rock-salt silver(I) chloride / GLLB-SC / calculated minimum direct band gap 4.160 eV; vs expt.: smallest direct gap 5.15 eV
TaNbC in P3m1, no. 156 / DFT (PBEsol) / DOS at E_F 0.255 states/eV per atom
Pt3S2Se4 in C2/m / PBE+D3(BJ) / cell parameter a 6.417 Å / lattice parameter b 11.12 Å / unit-cell edge length c 4.812 Å / mass density 9.340 g/cm3 / mean nearest-neighbour (NN) spacing 2.458 Å / β (conventional cell) 90.36 °
Hf2Si3C5 in R3m / DFT (PBEsol) / cell parameter a 3.241 Å / unit-cell edge length c 40.90 Å / mass density 6.712 g/cm3 / mean nearest-neighbour (NN) spacing 1.959 Å
Al3BSb4 in P-43m, no. 215 / DFT (PBE) / V/N 26.9 Å³ per atom
RuIr in R-3m, no. 166 / optB88-vdW (remark: doubtful: it includes the strain energy of another functional's geometry) / relative total energy (P4/mmm phase taken as zero) 22.10 meV/atom
B7N6As in I-4m2, no. 119 / SevenNet-l3i5 (machine-learned potential) (remark: doubtful: it relaxed to a cell whose proportions differ from the given one's by over 8%; without LO-TO splitting) / ω_max(Γ) 1102 1/cm
bismuth sodium titanate in P4mm, no. 99, under 4 GPa / DFT-LDA / V/N 11.3 Å³ per atom
IrNiGe in P63/mmc, no. 194 / DFT (r2SCAN) / V/N 13.4 Å³ per atom
MgLu in Pm-3m, no. 221 / DFT-LDA / average DOS within approximately ±0.2 eV of the Fermi level 1.144 states/eV per atom / mean magnitude of the group velocity on the Fermi surface 3.558 10⁵ m/s
zinc germanium nitride in P21/c, no. 14 / PET-OMat-S+D3(BJ) (machine-learned potential) / relative total energy (Pna21 phase taken as zero) 84.95 meV/atom
SrPbHf2O6 in Pmm2, no. 25 / DFT (PBEsol) (remark: doubtful) / hole effective mass (harmonic mean over directions) 1.690 mₑ
zinc-blende silicon carbide / GLLB-SC / electron effective mass 0.30 mₑ; vs expt.: electron mass 0.31 m_e (zincblende)
FeMnGe in P63/mmc, no. 194 / DFT (PBE) / magnetization M 1.49 μ_B/atom
NaMnAs in P4/nmm, no. 129 / DFT (PBE) (remark: doubtful: the gap is so narrow that the bands may be inverted) / electron effective mass 1.82 mₑ
CoNi2Pd in I-4m2, no. 119 / PET-OMat-S (machine-learned potential) / bulk modulus K 172 GPa
FeNbS4 in P-6m2, +4.5% biaxial strain in the (0001) plane / rev-vdW-DF2 / magnetization M 0.27 μ_B/atom
Ga4Al4P7Sb in Pm, on the lattice of Ga4Al4As7Sb / DFT (PBEsol) / mean nearest-neighbour (NN) spacing 2.450 Å / average P-site bond length (4 nearest neighbors) 2.462 Å
ordered Ga0.5In0.5P0.5Sb0.5 in R3m, no. 160 / MACE-MPA-0 (machine-learned potential) / lowest ω_opt(Γ) (< 0 if imaginary) 47.40 1/cm
tungsten disulphide in P63/mmc, no. 194, under biaxial strain of +1.2% in the (0001) plane / r²SCAN+D3(BJ)-ATM / lowest ω_opt(Γ) (< 0 if imaginary) 23.32 1/cm
Fe2RuZn in Fm-3m / DFT (PBEsol) / mass density 9.278 g/cm3 / mean nearest-neighbour (NN) spacing 2.529 Å / cell parameter a 5.839 Å / average Zn-site bond length (8 nearest neighbors) 2.529 Å
RbYCr2O6 in P4/mmm / DFT-LDA / magnetization M 0.40 μ_B/atom
ordered Ga0.5Al0.5Sb in R3m, no. 160 / DFT (PBEsol) / V/N 29.0 Å³ per atom
ordered Hg0.5Zn0.5S in P3m1, no. 156 / DFT (PBEsol) / bulk modulus K 67 GPa